Calculated properties

Task: estimate the HISS result for substitutional carbon on the silicon site in the vicinity of the polar-face 4H-SiC/SiO₂ interface (5.8 Å into the 4H-SiC from interface 1, the Si face, (0001), of 4H-SiC against SiO2) (remark: one site in one model; shallow levels aren't counted).
Answer: equilibrium charge state for EF = E_VBM of 4H-SiC 1 e and stable charge q for a Fermi energy at the 4H-SiC conduction-band edge 0.00 e